DFT results

HSE06 run on Sc3CuAl2 intermetallic (P4/mmm, no. 123), (1 0 1) surface plane, 12.3 Å thick finished: calculated bandgap energy = 0.00 eV
HSE06 run on WPd5Cu4 intermetallic (P4/mmm, no. 123) finished: calculated bandgap energy = 0.00 eV